InGaAlAs3 (space group P3m1) | PBE | bulk elastic modulus 54 GPa
In3B3P5As (space group P3m1), uniaxially strained by -2% along [0001] | MACE-MPA-0 (machine-learned potential) | cell volume per atom 18.9 Å^3/atom
C1b MnPtSb | PBE (remark: without LO-TO splitting) | maximum zone-center phonon frequency (no LO-TO splitting) 168 cm^-1
LaScO3 (space group C2/m) | r2SCAN | shortest Sc–X distance (X in the first shell) 1.998 angstrom | largest Sc–ligand distance in the first coordination shell 2.204 angstrom